Simulation summary

Within LAK, L12 Al3Lu (r2SCAN lattice parameters and atomic positions) is found to have a Sharvin conductance per unit area through the (001) plane of 0.572 ×10¹⁵ S/m², a Sharvin conductance per unit area through the (110) plane of 0.566 ×10¹⁵ S/m² and a Sharvin conductance per unit area through the (111) plane of 0.541 ×10¹⁵ S/m². oxygen vacancy near the a-HfO2/a-In3GaZn2O8 interface (2.8 Å into the amorphous In3GaZn2O8 from interface 2, total charge +1, reaction: H in the O vacancy → the vacancy + H on a nearby anion) was studied in r2SCAN meta-GGA (remark: one path at one site in one model; the reactants have a lower arrangement; the products have a lower arrangement; not checked against measurements), where its reaction energy, ΔE equals 0.31 eV.